## tetragonal MgZn3Zr4Rh4 [I4mm, #107]
r²SCAN results
remark: without LO-TO splitting
maximum zone-center phonon frequency (no LO-TO splitting): 316 cm^-1

## tetragonal W2IrNi [P4/mmm, #123]
r²SCAN results
remark: without LO-TO splitting
maximum zone-center phonon frequency (no LO-TO splitting): 237 cm^-1

## tetragonal AlYSn2 [I4/mmm, #139]
PET-OMat-S (machine-learned potential) results
remark: without LO-TO splitting
maximum zone-center phonon frequency (no LO-TO splitting): 212 cm^-1

## monoclinic Au2Ga2S3Se [C2, #5], keeping the Ag2Ga2S3Se lattice
HSE06 results
remark: without LO-TO splitting
maximum zone-center phonon frequency (no LO-TO splitting): 348 cm^-1

## orthorhombic SiH3Br (silyl bromide) [Cmc2_1, #36], P = 3 GPa
HSE06+D3 results
remark: without LO-TO splitting
maximum zone-center phonon frequency (no LO-TO splitting): 2346 cm^-1

## L10 iron platinum, P = 3 GPa
LDA results
remark: without LO-TO splitting
maximum zone-center phonon frequency (no LO-TO splitting): 247 cm^-1

## GaCl3 [P-1]
HSE06+D3 results
remark: without LO-TO splitting
maximum zone-center phonon frequency (no LO-TO splitting): 451 cm^-1

## trigonal TiCrSi3C5 [P3m1, #156]
SevenNet-0 (machine-learned potential) results
remark: without LO-TO splitting
maximum zone-center phonon frequency (no LO-TO splitting): 794 cm^-1